DFT results

* NbMo<sub>2</sub>Se<sub>4</sub>Te<sub>2</sub>, tungsten replacing molybdenum (WMo) (next to 6 Se) in a sheet, 1 out of 6: N12 (remark: doubtful: it includes the strain energy of another functional's geometry) substitution energy 0.5 eV
* CaCuAs [P31m], cobalt replacing copper (CoCu), 1 out of 9: PET-OMat-S (machine-learned potential) substitution energy 0.7 eV
* MgB7 [Imma], Ga substituting for B (site 5 of 5), 1 in 56: r²SCAN substitution energy 3.0 eV
* Ga<sub>2</sub>Al<sub>5</sub>P<sub>4</sub>As<sub>3</sub> [R3m], silicon replacing phosphorus (SiP) (site 3 of 4), 1 out of 16: r²SCAN substitution energy 2.7 eV